DFT results

| crystal | symmetry | functional | B0 [GPa] |
|---|---|---|---|
| 1T-LiTiSe2 | P-3m1, No. 164 | r²SCAN+rVV10 | 56 |